Simulation summary

1. substrate-free HfO2 film 8 cation layers thick, cut parallel to the (011) plane of the monoclinic P21/c crystal, at -3% biaxial strain, bare: r2SCAN+rVV10 (remark: not checked against measurements; the k-mesh can miss a band edge) E_vac − E_CBM(bulk) averaged over both faces 2.84 eV
2. isolated slab with 8 metal-atom layers built from bulk P42/nmc Hf0.5Zr0.5O2 in the (100) orientation, indexed on a 3.6 × 3.6 × 5.2 Å cell, Hf and Zr in alternate planes, with 1 × (O replaced by 2 F) on each face per 37 Å² cell: one-shot HSE06 on r2SCAN+rVV10 orbitals and geometries (remark: not checked against measurements; it may have no barrier to the lower form; only metastable; the k-mesh can miss a band edge) E_vac − E_CBM(bulk) averaged over both faces 3.06 eV
3. a free-standing (112) film of 8 cation layers cut from tetragonal (P42/nmc) ZrO2, indexed on a 3.6 × 3.6 × 5.2 Å cell, with 3 × (O replaced by NH) on each face per 37 Å² cell: r2SCAN+rVV10 (remark: not checked against measurements; sensitive to the arrangement of H; the k-mesh can miss a band edge) E_vac − E_CBM(bulk) averaged over both faces 0.99 eV